| compound | space group | system | theory | m_surf − m_bulk for the most magnetic element [μB] |
|---|---|---|---|---|
| Ge1 Mn2 V1 | Fm-3m | - | the study of a magnetic slab (r2SCAN) | 0.34 |
| Mg1 O4 Ru1 | I41md | face: (1 0 0) | the study of a magnetic slab (r2SCAN) | -0.57 |